{"compound": "wurtzite GaN with 4.17% Ca and 4.17% Ge on the cation sublattice", "system": "stress-free, one quasi-random Ga44Ca2Ge2N48 cell", "method": "r²SCAN", "remark": "the same calculation in r2SCAN+rVV10 missed its lab check", "in-plane optical dielectric constant (perpendicular to c)": 5.43, "high-frequency dielectric constant parallel to the c axis": 5.58}
{"compound": "wurtzite GaN with Be on 8.33% of the cation sites and Hf on 8.33% of the cation sites", "system": "stress-free, one quasi-random Ga40Be4Hf4N48 cell", "method": "PBEsol", "remark": "the same calculation in r2SCAN+rVV10 missed its lab check", "in-plane optical dielectric constant (perpendicular to c)": 6.04, "high-frequency dielectric constant parallel to the c axis": 6.28}